ordered AuAlSe0.5S1.5 in C2, no. 5 (using the Ag2Al2SeS3 cell parameters) was studied in HSE, where its calculated smallest direct gap equals 3.058 eV. Within r2SCAN+rVV10, Y2CaGeO6 in R-3, no. 148 is found to have a mean electron mass of 0.55 m_e. HgTlAlSeTe3 in P1 was studied in HSE, where its calculated smallest direct gap equals 1.179 eV. Al2InNAs2 in P3m1, no. 156 (-1.5% (0001) biaxial strain, out-of-plane dimension fixed) was studied in SCAN, where its calculated band gap equals 0.00 eV. Within PET-OMat-S (machine-learned potential), Rh3Ru in P4/mmm, no. 123 (remark: without LO-TO splitting) is found to have a top optical phonon of 215 cm-1. ordered TiGe0.5Si0.5 in Amm2, no. 38 was studied in PET-OMat-S (machine-learned potential), where its shear modulus (Hill average) equals 36.31 GPa, its Young's modulus (Hill average) equals 97.02 GPa, its highest zone-centre vibration of the computed cell equals 382.3 cm⁻¹, its Poisson's ratio (Hill average) equals 0.336, its longitudinal speed of sound in a polycrystal equals 5.629 km/s and its transverse speed of sound in a polycrystal equals 2.798 km/s. In3Hf in Fmmm, no. 69 was studied in r²SCAN, where its density of states within about 0.4 eV of the Fermi level equals 0.332 states/eV per atom and its highest zone-centre vibration of the computed cell equals 168.5 cm⁻¹. BiTl4 in P-3m1, no. 164 was studied in HISS, where its calculated band gap equals 0.00 eV.